Formula, Symmetry, Method, Result
SbSe, C2/m, r2SCAN+rVV10, average Bader volume per Sb atom 27.5 Å^3; average Bader volume per Se atom 31.6 Å^3
BiNbO4, "C2/c, monoclinic", DFT-r2SCAN, energy separation between the two highest valence bands 0.08 eV
Ca2MgRuO6, "P2_1/c, monoclinic", DFT-r2SCAN, bulk modulus divided by modulus of rigidity 1.99; longitudinal acoustic velocity 7.49 km s⁻¹; transverse sound velocity 4.11 km s⁻¹; mean sound speed 4.58 km s⁻¹; Debye temperature 607 K; theoretical minimum κL 1.7 W/m-K
MgFeF5, "P2_1/c, monoclinic", r2SCAN+U, single-crystal elastic constant C11 89.1 GPa; single-crystal elastic constant C12 54.9 GPa; single-crystal elastic constant C13 29.6 GPa; single-crystal elastic constant C22 138 GPa; single-crystal elastic constant C23 41.4 GPa; single-crystal elastic constant C33 117 GPa
C6H11N3, "C2/c, monoclinic", r2SCAN+rVV10 shifted to the HSE06 gap, RI (long-wavelength limit) 1.64; optical dielectric constant 2.70; refractive index n (λ = 589 nm) 1.66; long-wavelength refractive-index anisotropy 0.090; refractive-index anisotropy at 589 nm 0.098; Abbe's number 45
SrFeOS, "P2_1/m, monoclinic", DFT-r2SCAN, single-crystal elastic constant C46 -5.0 GPa
SrSnP, "P4/nmm, tetragonal", r2SCAN+rVV10, resistivity–mean free path product along the worst axis 80.0 ×10⁻¹⁶ Ω m²
C3H5N2NaO4S, "P2_1/c, monoclinic", r2SCAN+rVV10, heat of formation -0.72 eV atom⁻¹